## Pr$_4$Mn$_8$GeSi$_3$C$_4$ in Pm
r2SCAN meta-GGA results
remark: 4f moments left out
net magnetic moment μ: 0.0 Bohr magnetons per atom

## Y2Te2S in Immm
r²SCAN+rVV10 results
net magnetic moment μ: 0.0 Bohr magnetons per atom

## Eu3Cu2Se4 in C2/c
r2SCAN meta-GGA results
net magnetic moment μ: 2.3 Bohr magnetons per atom

## LaCuO$_2$ in P4/mmm
r2SCAN meta-GGA results
net magnetic moment μ: 0.0 Bohr magnetons per atom